the reaction Pt(MeCp)(CH3)2* → Pt(CH3)2* + (MeCp)* on Pt(111) by rev-vdW-DF2 (remark: this method missed its lab check) -> reaction barrier measured from the adsorbed reactant 0.35 eV
SiH<sub>4</sub>(a) → SiH<sub>3</sub>(a) + H(a) on the Rh(111) surface with a preadsorbed chlorine density of 7.0 atoms/nm², slab cell with a surface area of 1.01 nm² by rev-vdW-DF2 (remark: this method missed its lab check on clean surfaces' barriers; an adsorbed state may be short-lived; it may split as it lands) -> reaction barrier measured from the adsorbed reactant 0.02 eV
*H<sub>2</sub>O → *OH + *H on Mo<sub>3</sub>Si(110) (Si-terminated) by r²SCAN+rVV10//rev-vdW-DF2 (remark: the same calculation in rev-vdW-DF2 missed its lab check) -> reaction barrier measured from the adsorbed reactant 1.02 eV, TS energy vs. gas-phase reactant 0.32 eV
the reaction B2* → 2 B* on Al-terminated RuAl(100) by optB88-vdW//rev-vdW-DF2 (remark: the same calculation in rev-vdW-DF2 missed its lab check; the saddle has no imaginary mode on a rigid slab; the top lies below the separated reactants or products) -> reaction barrier measured from the adsorbed reactant 1.23 eV
the reaction Al(N(CH3)2)* → Al* + N(CH3)2* on Al/Co-terminated CoAl(110) by optB88-vdW//rev-vdW-DF2 (remark: the same calculation in rev-vdW-DF2 missed its lab check) -> reaction barrier measured from the adsorbed reactant 1.21 eV
SiHCl(ads) → SiCl(ads) + H(ads) on tetragonal MoSi<sub>2</sub>(110) (Mo/Si termination) by rev-vdW-DF2 (remark: this method missed its lab check; the path may rise further; the barrier may be far too high, as the path may not begin at the reactant's lowest pose; only an estimate, as no saddle converged) -> reaction barrier measured from the adsorbed reactant 0.51 eV
Ru(10-11): cyclo[CCH(O)CH<sub>2</sub>CH<sub>2</sub>CHCH]* → cyclo[CCH(O)CH<sub>2</sub>CHCHCH]* + H* by RPBE//rev-vdW-DF2 -> reaction barrier measured from the adsorbed reactant 0.40 eV
scission of CHOH* into HCO* and H* on the (100) face of the δ phase of Ni<sub>2</sub>Si terminated by Ni (axes b < a < c) by RPBE//rev-vdW-DF2 -> reaction barrier measured from the adsorbed reactant 0.49 eV
the reaction SiF* → F* + Si* on Si-terminated Mo5Si3(110) by rev-vdW-DF2 (remark: this method missed its lab check; the saddle has no imaginary mode on a rigid slab) -> reaction barrier measured from the adsorbed reactant 1.09 eV
reaction Co(tmeda)* → Co* + tmeda* on Co/Si-terminated CoSi(100), tmeda: tetramethylethylenediamine by RPBE//rev-vdW-DF2 (remark: DFT didn't follow the whole path) -> reaction barrier measured from the adsorbed reactant 1.31 eV
cyclo[CCCHCHCHCH]* → CCHCHCHCHC* on Ir(111) by RPBE//rev-vdW-DF2 -> reaction barrier measured from the adsorbed reactant 1.03 eV
decomposition of adsorbed WO(C<sub>2</sub>H<sub>5</sub>)Cl<sub>3</sub> to adsorbed WOCl<sub>3</sub> and adsorbed C<sub>2</sub>H<sub>5</sub> on the W(110) surface by optB88-vdW//rev-vdW-DF2 (remark: the same calculation in rev-vdW-DF2 missed its lab check; a lower path, on which other bonds change too, may exist; only an estimate, as no saddle converged) -> reaction barrier measured from the adsorbed reactant 0.98 eV
reaction NiCp2* → Ni(cyclo[CCHCHCHCH])(Cp)* + H* on Ni/Si-terminated NiSi(111) precovered with 1.9 (Cp) per nm², slab cell with a surface area of 1.54 nm² by r²SCAN+rVV10//rev-vdW-DF2 (remark: the same calculation in rev-vdW-DF2 missed its lab check on clean surfaces' barriers) -> reaction barrier measured from the adsorbed reactant 0.84 eV, ΔΔE_TS (covered − clean, each vs. gas phase) 0.40 eV
reaction Ru(Me-amd)(CO)* → Ru(Me-amd)* + CO* on Ru/Si-terminated CsCl-type RuSi(110), Me-amd: N,N'-dimethylacetamidinate by r²SCAN+rVV10//rev-vdW-DF2 (remark: the same calculation in rev-vdW-DF2 missed its lab check) -> reaction barrier measured from the adsorbed reactant 0.99 eV
transfer of one hydrogen atom from adsorbed CH<sub>2</sub>NH<sub>2</sub> to the Mo/N-terminated β-Mo<sub>2</sub>N(001) surface to leave adsorbed CHNH<sub>2</sub> by optB88-vdW//rev-vdW-DF2 (remark: the same calculation in rev-vdW-DF2 missed its lab check; the program warned about an electronic state) -> reaction barrier measured from the adsorbed reactant 0.79 eV
reaction Ti(N(CH3)2)4* → Ti(N(CH3)2)3* + N(CH3)2* on Si-terminated C54-TiSi2(111) precovered with 8.8 Cl per nm², slab cell with a surface area of 1.82 nm² by r²SCAN+rVV10//rev-vdW-DF2 (remark: the same calculation in rev-vdW-DF2 missed its lab check on clean surfaces' barriers; the surface itself rearranges; an adsorbed state may be short-lived; only a state on top of the layer, and a chemisorbed one may have been missed; the layer rearranges into a higher form than its reference, and a lower one may exist; may include a further rebuilding of the surface; only an estimate, as no saddle converged) -> reaction barrier measured from the adsorbed reactant 0.21 eV
Al(N(CH<sub>3</sub>)<sub>2</sub>)F(ad) dissociation to AlF(ad) + N(CH<sub>3</sub>)<sub>2</sub>(ad) over Al<sub>3</sub>Ta(110) with Al termination by RPBE//rev-vdW-DF2 -> reaction barrier measured from the adsorbed reactant 1.08 eV
CH<sub>2</sub>NCH* dissociation into CH<sub>2</sub>N* and CH* on the Al-terminated θ-CuAl<sub>2</sub>(001) surface by optB88-vdW//rev-vdW-DF2 (remark: the same calculation in rev-vdW-DF2 missed its lab check) -> reaction barrier measured from the adsorbed reactant 1.22 eV
Al(C<sub>2</sub>H<sub>5</sub>)Cl* fragmentation step giving AlCl* + C<sub>2</sub>H<sub>5</sub>* on an Al<sub>3</sub>Sc(111) slab with an Al/Sc mixed termination by r²SCAN+rVV10//rev-vdW-DF2 (remark: the same calculation in rev-vdW-DF2 missed its lab check) -> reaction barrier measured from the adsorbed reactant 1.08 eV
the reaction NHCHCHN* → NCHCHN* + H* on Al/Ni-terminated NiAl(110) by rev-vdW-DF2 (remark: this method missed its lab check) -> reaction barrier measured from the adsorbed reactant 1.08 eV
the reaction Mo(N(CH3)2)2* → Mo(N(CH3)2)* + N(CH3)2* on Mo(111) by rev-vdW-DF2 (remark: this method missed its lab check) -> reaction barrier measured from the adsorbed reactant 0.48 eV
the reaction SiH3Cl* → SiH2Cl* + H* on Si-terminated NbSi2(10-12) by r²SCAN+rVV10//rev-vdW-DF2 (remark: the same calculation in rev-vdW-DF2 missed its lab check) -> reaction barrier measured from the adsorbed reactant 0.03 eV, TS energy vs. gas-phase reactant -1.01 eV
*CH<sub>2</sub>CH → *C<sub>2</sub>H<sub>2</sub> + *H on NiSi<sub>2</sub>(111) (Si-terminated) by r²SCAN+rVV10//rev-vdW-DF2 (remark: the same calculation in rev-vdW-DF2 missed its lab check) -> reaction barrier measured from the adsorbed reactant 1.49 eV
surface reaction TiBr<sub>2</sub>_ads → TiBr_ads + Br_ads on TiN(100), N/Ti termination by optB88-vdW//rev-vdW-DF2 (remark: the same calculation in rev-vdW-DF2 missed its lab check) -> reaction barrier measured from the adsorbed reactant 1.41 eV
elementary step Si<sub>3</sub>H<sub>8</sub>* → SiH<sub>3</sub>SiH<sub>2</sub>SiH<sub>2</sub>* + H* on the Si-terminated (011) surface of PtSi (axes b < a < c) by rev-vdW-DF2 (remark: this method missed its lab check) -> reaction barrier measured from the adsorbed reactant 0.29 eV, TS energy vs. gas-phase reactant -0.20 eV
the reaction CH3CH2C(O)CHCHCHCH* → CH3CHC(O)CHCHCHCH* + H* on Ni(111) by rev-vdW-DF2 (remark: this method missed its lab check) -> reaction barrier measured from the adsorbed reactant 0.39 eV
surface reaction AlFI<sub>2</sub>_ads → AlFI_ads + I_ads on IrAl(110), Al/Ir termination by rev-vdW-DF2 (remark: this method missed its lab check) -> reaction barrier measured from the adsorbed reactant 0.03 eV, TS energy vs. gas-phase reactant -3.15 eV
elementary step SiCl<sub>3</sub>OH* + * → SiCl<sub>2</sub>OH* + Cl* on tetragonal WSi<sub>2</sub>(112) with Si termination by rev-vdW-DF2 (remark: this method missed its lab check) -> reaction barrier measured from the adsorbed reactant 0.59 eV, TS energy vs. gas-phase reactant 0.05 eV
surface reaction SiH<sub>3</sub>N(CH<sub>3</sub>)<sub>2</sub>* → SiH<sub>2</sub>N(CH<sub>3</sub>)<sub>2</sub>* + H* on the Si-terminated MnP-type RhSi(011) surface (axes b < a < c) by r²SCAN+rVV10//rev-vdW-DF2 (remark: the same calculation in rev-vdW-DF2 missed its lab check; it probably has a faster way to split) -> reaction barrier measured from the adsorbed reactant 0.07 eV, TS energy vs. gas-phase reactant -1.92 eV
the reaction HCO* → CO* + H* on Si-terminated CoSi2(111) by RPBE//rev-vdW-DF2 -> reaction barrier measured from the adsorbed reactant 0.91 eV